DFT results

formula; symmetry; system; method; calculated direct band gap [eV]; measured
α-calcium pentafluoroaluminate; -; applied [001]–[010] shear of +3%; PBE0@PBE; 10.17; -
Rb2Pd3Se4; Fddd, no. 70; -; PBEsol; 0.959; -
rhombohedral barium metatitanate; -; ε_[0001] = -2%, uniaxial; HSE06; 4.275; unstrained BaTiO3 (tetragonal, P4mm): smallest direct gap 3.13 eV (single crystal, 298 K, from k^2 extrapolation, optical absorption edge)
GaAlPAs; P3m1, no. 156; (0001) biaxial strain, ε = -0.5%; HSE06@PBE; 2.059; -
SnGeSi2O8; C2; +2.4% biaxial strain in the (100) plane; SCAN; 3.829; -
NaAgBrI; R3m, no. 160; -; PBE+D3(BJ); 2.248; -
SnGeO3; Amm2, no. 38; -; GW (G0W0 from PBEsol); 4.225; -
anatase titanium(IV) oxide; I41/amd, no. 141; applied [110]–[001] shear of +4.5%; GFN1-xTB (tight binding); 1.832; unstrained TiO2 (anatase, I41/amd): smallest direct gap 3.5 eV